We ran DFT-HSE06 on the aluminum selenide Al6Se7 in P21/m (constrained to the In6Se7 lattice) and found that its calculated lowest direct band-gap energy E_dir is 1.055 eV.
We ran GW (G₀W₀@PBE) on calcite-type gallium borate and found that its calculated lowest direct band-gap energy E_dir is 6.667 eV.
We ran DFT-r2SCAN on Sn2CO6 in C222 and found that its calculated lowest direct band-gap energy E_dir is 2.103 eV.
When the lanthanum yttrium aluminum oxide LaYAl2O6 in P4/mmm (under 20 GPa pressure) is calculated with DFT-r2SCAN, the calculated lowest direct band-gap energy E_dir is 4.151 eV.